Computed values

- Ba3Ag4Ga4 intermetallic in Immm, orthorhombic, (110) face: r2SCAN meta-GGA work function 2.69 eV
- FeZn7 intermetallic in Fm-3m, cubic, (211) face: r2SCAN meta-GGA work function 4.28 eV
- Tb6IrSe5 (terbium iridium selenide) in C2/m, monoclinic, (10-1) face: r2SCAN meta-GGA work function 3.00 eV
- AuCu3-type Ga3Sc, (211) face: r2SCAN meta-GGA work function 4.00 eV
- As3CNb4 in P63/mmc, hexagonal, (11-22) face: r2SCAN meta-GGA work function 4.19 eV
- cobalt dioxide in Pnma, orthorhombic, (101) face: r2SCAN meta-GGA work function 6.58 eV
- YGa2 intermetallic in P6/mmm, hexagonal, (10-12) face: r2SCAN meta-GGA work function 3.54 eV
- thulium dihydride in Fm-3m, cubic, (111) face: r2SCAN meta-GGA work function 2.88 eV
- MgCu2Si2 in I4/mmm, (103) surface: DFT (PBEsol) work function 4.59 eV
- A15 Mo3Ge in Pm-3n, (210) surface: DFT (PBEsol) work function 4.48 eV
- KAu4Ga6 in I4/mmm, (103) surface: r2SCAN meta-GGA work function 3.53 eV
- Mo3C2 in C2/m, (20-1) surface: DFT-LDA work function 4.55 eV
- Cu3Se4 (copper selenide) in R-3m, rhombohedral, (01-12) face: r2SCAN+rVV10 work function 5.28 eV
- TaRu3C in Pm-3m, (310) surface: r2SCAN meta-GGA work function 4.50 eV
- TiRuRhAl intermetallic in F-43m, cubic, (110) face: r2SCAN meta-GGA work function 4.50 eV
- InGa intermetallic in P4/mmm, tetragonal, (211) face: DFT (PBEsol) work function 4.06 eV